DFT results

Sb$_{2}$Se$_{2}$Te in R3m, freestanding sheet, 3-layer slab by PBE+D3(BJ) -> cleaving energy 0.5 J/m2
TlGaSSe in P3m1, sheet, 4 layers by PBE+D3(BJ) -> cleaving energy 0.3 J/m2
ordered In$_{0.5}$Ga$_{0.5}$S in P3m1, freestanding sheet, thickness 1 layer by PBE+D3(BJ) -> cleaving energy 0.3 J/m2
hexagonal In$_{2}$ZnS$_{4}$ in P6$_{3}$mc, freestanding sheet, thickness 1 layer by r2SCAN+D3(BJ) -> cleaving energy 0.6 J/m2
ordered In$_{0.5}$Ga$_{0.5}$Se in P-3m1, freestanding sheet, 2-layer slab by LDA -> cleaving energy 0.1 J/m2
tungsten sulfide WS$_{2}$ in P6$_{3}$/mmc, freestanding sheet, 2-layer slab by r2SCAN+rVV10 -> cleaving energy 0.4 J/m2
α-SnSe, freestanding sheet, 3-layer slab by rev-vdW-DF2 -> cleaving energy 0.5 J/m2
Ti$_{2}$N$_{2}$FBr in Pmm2, freestanding sheet, thickness 1 layer by PBE+D3(BJ) -> cleaving energy 0.3 J/m2
ordered Sn$_{0.75}$Ge$_{0.25}$Se$_{2}$ in P2/m, freestanding sheet, thickness 1 layer by MACE-MPA-0+D3(BJ) (machine-learned potential) -> cleaving energy 0.4 J/m2
tin zinc oxide Sn$_{2}$ZnO$_{3}$ in P2$_{1}$/m, freestanding sheet, thickness 1 layer by PBE+D3(BJ) -> cleaving energy 0.3 J/m2
WSSe in R3m, freestanding sheet, thickness 1 layer by PET-OMAD-S+D3(BJ) (machine-learned potential) -> cleaving energy 0.9 J/m2
ordered W$_{0.5}$Mo$_{0.5}$O$_{3}$ in Pmn2$_{1}$, freestanding sheet, 2-layer slab by rev-vdW-DF2 -> cleaving energy 0.3 J/m2
2H β-GaSe, freestanding sheet, thickness 1 layer by r2SCAN+D3(BJ) -> cleaving energy 0.3 J/m2
ordered Sn$_{0.25}$Ge$_{0.75}$I$_{2}$ in R-3m, freestanding sheet, thickness 1 layer by rVV10 -> cleaving energy 0.3 J/m2